First-principles data

| compound | symmetry | theory | remark | result |
|---|---|---|---|---|
| cubic BaSrNiMoO6 | F-43m | r2SCAN | - | total magnetic moment per atom 0.00 μ_B/atom |
| hexagonal GdMg2 | P6/mmm | PBE | - | theoretical band gap 0.00 eV |
| SrLuInBr6 | P312 | PBE | - | heat of formation -1.69 eV per atom |
| cubic LuOs2 | Fd-3m | PBE | - | heat of formation -0.29 eV per atom |
| Y3Pt4Ga4 | Immm | PBE | - | volume 19.3 Å^3/atom |
| monoclinic TeSe2 | P2/m | r2SCAN+D4 | - | calculated density 5.22 g/cc |
| Cu2SnS3 | Cc | r2SCAN | - | bulk modulus B_0 75 GPa |
| Mg2Al2Te2S3 | C2 | r2SCAN+rVV10 | - | theoretical band gap 2.47 eV |
| perovskite EuVO3 | - | r2SCAN | - | calculated density 7.34 g/cc; formation energy ΔE_cp relative to the most competing phases -49 meV atom⁻¹; cohesive energy per atom 6.17 eV per atom; DOS(E_F) 0.81 per eV per atom |
| orthorhombic CsDyZnSe3 | Cmcm | HSE06 | 4f levels left out | theoretical minimum vertical gap between the valence and conduction bands 3.07 eV |
| K2TlAgF6 | Fm-3m | HSE06 | - | theoretical minimum vertical gap between the valence and conduction bands 1.90 eV |
| hexagonal ZrTiAl | P63/mmc | r2SCAN | - | calculated density 4.96 g/cc; cohesive energy per atom 5.02 eV per atom; DOS(E_F) 0.927 per eV per atom |
| monoclinic Cs2NiI4 | P21/m | r2SCAN+rVV10 | - | volume 44.0 Å^3/atom |
| orthorhombic FeRhIr | Cmmm | r2SCAN | - | volume 13.4 Å^3/atom |
| orthorhombic Ca2Al3As3S2 | Pmn21 | HSE06 | - | theoretical minimum vertical gap between the valence and conduction bands 2.27 eV |
| tetragonal CsCuF3 | P4/mbm | r2SCAN+rVV10 | - | heat of formation -2.40 eV per atom |